With HSE06 hybrid DFT, we obtain for Ni on Hf's site in monoclinic HfO2 (P21/c) (charge +1, spin 1/2, about C1 symmetry, nucleus: Hf with 7 O at 2.03 to 2.40 Å, 2.4 Å from the atom with the most spin) (remark: hardly checked against measurements for such a metal; a lower, rearranged state exists; the ground state is unsure; the isotropic part lacks core polarization) a hafnium-177 hyperfine interaction tensor eigenvalue closest to zero of -10.6 MHz, a principal component of A(¹⁷⁷Hf) with the second-largest magnitude of -11.1 MHz and a ¹⁷⁷Hf principal hyperfine coupling constant (largest in magnitude) of -12.6 MHz.